A Zn atom (bonded to 4 O; 3.43 Å from the defect) at an O vacancy holding two H (charge 0; as two H on metals; the missing O was bonded to 2 Ga and 1 Zn; nearest metals Ga at 1.7 Å, Ga at 1.9 Å, Zn at 3.4 Å, In at 3.9 Å and Ga at 4.1 Å) in InGaZnO₄ (amorphous, low density, 5.24 g/cm³) was studied in r2SCAN (remark: not checked against measurements; a learned potential made the glass; with the core hole its sign may differ), where its initial-state Zn 1s core-level binding energy shift relative to the Zn average in the defect-free film equals 0.04 eV and its initial-state Zn 1s core-level binding energy shift relative to the same atom in the defect-free structure equals 0.12 eV.